Computed values

Calculations on BaLaFeSnO6 (Pc) with PET-OMat-S (machine-learned potential) (remark: not the ground state) yield a bulk modulus of 142 GPa.

With HSE06, we obtain for TiMo2Al2 (P4/mbm) a bulk modulus of 184 GPa.

Calculations on Ga6AlN2As5 (Cm) with PET-OMat-S (machine-learned potential) yield a bulk modulus of 75 GPa.

With EAM (force field), we obtain for CoNiAl2 (I4/mmm) a bulk modulus of 117 GPa.

With rev-vdW-DF2, we obtain for NaCaTlSn (F-43m) a bulk modulus of 32 GPa.

Calculations on IFCl2 (P-1) with vdW-DF-C09 yield a bulk modulus of 18 GPa.

With PET-OMAD-S (machine-learned potential), we obtain for MgZn7Te8 (I-42m) a bulk modulus of 47 GPa.

Calculations on ordered In0.2Al0.8Sb0.8As0.2 (I-4) with PET-OMAD-S+D3(BJ) (machine-learned potential) yield a bulk modulus of 56 GPa.

With SevenNet-0 (machine-learned potential), we obtain for Cs3NaNb4O12 (Im-3m) a bulk modulus of 171 GPa.

Calculations on NaLaSi2O6 (P4/mmm) with PBEsol yield a bulk modulus of 227 GPa.

With MACE-MPA-0 (machine-learned potential), we obtain for CrCo2Ni9 (P4/mmm) a bulk modulus of 212 GPa.

With PET-OMat-S (machine-learned potential), we obtain for HfSTe (F-43m) a bulk modulus of 36 GPa.

Calculations on BeHg3S2Te2 (R3m) (on the lattice of BeCd3S2Te2) with PBEsol yield a bulk modulus of 56 GPa.

With MACE-MPA-0 (machine-learned potential), we obtain for Mn3Co3Ni (I4mm) (remark: not the ground state) a bulk modulus of 101 GPa.

With PBEsol, we obtain for GdO2 (Fm-3m) a bulk modulus of 145 GPa.

Calculations on TiCo3Pd5 (Imm2) with SevenNet-l3i5 (machine-learned potential) yield a bulk modulus of 185 GPa.

With MACE-MPA-0 (machine-learned potential), we obtain for MnFe2PdPt2 (P4mm) (constrained to the MnFe2PdNi2 lattice) a bulk modulus of 314 GPa.

Calculations on W8Pt (I4/mmm) with r²SCAN yield a bulk modulus of 310 GPa.

Calculations on ordered Hf1.5Ti1.5Ru2Ir (P4/mmm) with PBEsol yield a bulk modulus of 223 GPa.

Calculations on InGaAs2 (Pmm2) with PET-OMat-S (machine-learned potential) (remark: doubtful: the cell is unstable against strain in DFT) yield a bulk modulus of 58 GPa.

Calculations on Fe5Ni3 (Cmmm) with MACE-MPA-0 (machine-learned potential) yield a bulk modulus of 155 GPa.

With r²SCAN, we obtain for TaNiSi2 (Cmcm) (constrained to the ZrNiSi2 lattice) a bulk modulus of 123 GPa.

Calculations on PdCoPt4 (Pmmm) with SevenNet-l3i5 (machine-learned potential) yield a bulk modulus of 241 GPa.

With PET-OMat-S (machine-learned potential), we obtain for VRuFeIn (F-43m) a bulk modulus of 192 GPa.